First-principles data

- SrCa2AgN (P4/mmm): r²SCAN+rVV10 unscreened Drude plasma frequency ħω_p 3.48 eV, smallest principal Drude plasma energy ħω_p 3.43 eV, energy of the lowest plasmon mode 6.25 eV, solar absorptivity of the opaque material 55 %, visible transmittance T_vis at a film thickness of 10 nm 63 %, hyperbolic spectral bandwidth Δ(ħω) 0.00 eV